Q: What does GGA-PBEsol give for YFe4Al8 [I4/mmm] (+1.6% biaxial strain in the (001) plane)?
A: The density of electronic states g(E) within roughly 0.4 eV on either side of the Fermi level is 0.570 states/eV per atom, the DOS spin polarization near E_F is -29.63 %, the highest spin moment of any atom is 1.441 μ_B, the strain energy per atom is 6.657 meV per atom and the avg. in-plane stress (+ = tension) is 4.671 GPa.

Task: estimate the GGA-PBEsol result for tricobalt tetrasulfide [Fd-3m] (-1.5% [001] uniaxial strain).
Answer: density of electronic states g(E) within roughly 0.4 eV on either side of the Fermi level 0.591 states/eV per atom, strain energy per atom 1.236 meV per atom and applied uniaxial stress (σ > 0 for tension) -2.069 GPa